First-principles data

Compound	System	Theory	Remark	Thermochemical threshold energy at 0 K [eV]
the gas-phase dissociative ionization e⁻ + GaOI → GaO + I⁺ + 2 e⁻	-	r2SCAN-D4//ωB97X-D3(BJ)	not checked against measurements	12.95
gas-phase electron-impact dissociative ionization Y(SH)<sub>3</sub> + e⁻ → SH⁺ + Y(SH)<sub>2</sub> + 2e⁻	-	PBE0-D3(BJ)//ωB97X-D3(BJ)	not checked against measurements	14.39
gas-phase dissociative ionization e⁻ + SiMe2F(NHSiMe3) → SiMeF(NHSiMe3) + CH3⁺ + 2 e⁻	-	ωB97M-V//ωB97X-D3(BJ)	not checked against measurements	13.89
gas-phase dissociative ionization e⁻ + GaMe2(NHMe) → GaMe(NHMe)⁺ + CH3 + 2 e⁻	-	r2SCAN-D4//ωB97X-D3(BJ)	not checked against measurements	9.29
dissociative electron attachment to gas-phase BiOCl yielding BiCl⁻ + O	-	ωB97M-V//ωB97X-D3(BJ)	not checked against measurements	1.53
gas-phase dissociative ionization e⁻ + HfCp(NMe2)3 → Hf(NMe2)3 + Cp⁺ + 2 e⁻	-	r2SCAN-D4//ωB97X-D3(BJ)	not checked against measurements	12.32
gas-phase dissociative ionization e⁻ + SH(NMe2) → SH + NMe2⁺ + 2 e⁻	-	B2GP-PLYP-D3(BJ)//ωB97X-D3(BJ)	not checked against measurements; a ground state's spin is unsure; the ion is taken intact, though it has a lower isomer	11.26
gas-phase dissociative electron attachment e⁻ + SnCl2(NMe2)2 → SnCl2(NMe2)⁻ + NMe2	-	r2SCAN-D4//ωB97X-D3(BJ)	not checked against measurements	-1.17
gas-phase dissociative ionization e⁻ + Ru(CO)4(NCMe) → Ru(CO)4⁺ + MeCN + 2 e⁻	NCMe: acetonitrile	ωB97M-V//ωB97X-D3(BJ)	not checked against measurements; far from the other functionals	7.97
the gas-phase dissociative ionization e⁻ + ReO3Cl → ReO3 + Cl⁺ + 2 e⁻	-	B2GP-PLYP-D3(BJ)//ωB97X-D3(BJ)	not checked against measurements	17.25
the gas-phase dissociative electron attachment e⁻ + PtO(OH) → PtO + OH⁻	-	ωB97M-V//ωB97X-D3(BJ)	not checked against measurements	1.66
formation of CuCl⁺, CuCl and 2 outgoing electrons by electron impact on gas-phase [CuCl]2	-	B2GP-PLYP-D3(BJ)//ωB97X-D3(BJ)	not checked against measurements	12.36
gas-phase dissociative ionization e⁻ + Hf(NEt2)3 → Hf(NEt2)2⁺ (rearranged) + NEt2 + 2 e⁻	-	r2SCAN-D4//ωB97X-D3(BJ)	not checked against measurements	8.84
dissociative ionization of gas-phase RhOCl by electron impact to give RhO⁺ + Cl + 2e⁻	-	PBE0-D3(BJ)//ωB97X-D3(BJ)	not checked against measurements	12.01
CF<sub>3</sub>⁻ + Te DEA channel of gaseous Te(CF<sub>3</sub>)	-	PBE0-D3(BJ)//ωB97X-D3(BJ)	not checked against measurements	0.61
gas-phase dissociative electron attachment e⁻ + SnMe2(iPr) → SnMe2⁻ + iPr	-	r2SCAN-D4//ωB97X-D3(BJ)	not checked against measurements	0.36
electron-induced dipolar dissociation of gaseous SiH<sub>2</sub>BrI into I⁻ and SiH<sub>2</sub>Br⁺	-	B2GP-PLYP-D3(BJ)//ωB97X-D3(BJ)	not checked against measurements	7.91
gas-phase dissociative electron attachment e⁻ + Sn(allyl)2 → Sn(allyl) + allyl⁻	-	ωB97M-V//ωB97X-D3(BJ)	not checked against measurements	1.33
gas-phase dissociative ionization e⁻ + ZrF4(thf) → ZrF3(thf) + F⁺ + 2 e⁻	thf: tetrahydrofuran	r2SCAN-D4//ωB97X-D3(BJ)	not checked against measurements	24.27
the gas-phase dissociative ionization e⁻ + GaCl3(PMe3) → GaCl3 + PMe3⁺ + 2 e⁻	-	r2SCAN-D4//ωB97X-D3(BJ)	not checked against measurements	9.14
electron-impact ion-pair formation from gas-phase AlH<sub>2</sub>(NiPr<sub>2</sub>) yielding AlH<sub>2</sub>⁻ and rearranged NiPr<sub>2</sub>⁺	-	r2SCAN-D4//ωB97X-D3(BJ)	not checked against measurements	8.00
dissociative (e,2e) ionization of gas-phase Al(SiH<sub>3</sub>) to SiH<sub>3</sub>⁺ and neutral Al	-	PBE0-D3(BJ)//ωB97X-D3(BJ)	not checked against measurements	10.58
gas-phase ion-pair formation e⁻ + PdCpF → PdCp⁺ + F⁻ + e⁻	-	B2GP-PLYP-D3(BJ)//ωB97X-D3(BJ)	not checked against measurements; a ground state's spin is unsure	7.11
the gas-phase dissociative ionization e⁻ + Rh(CO) → Rh + CO⁺ + 2 e⁻	-	CCSD(T)//ωB97X-D3(BJ)	not checked against measurements; a ground state's spin is unsure; an atom's spin-orbit lowering may be too small	16.14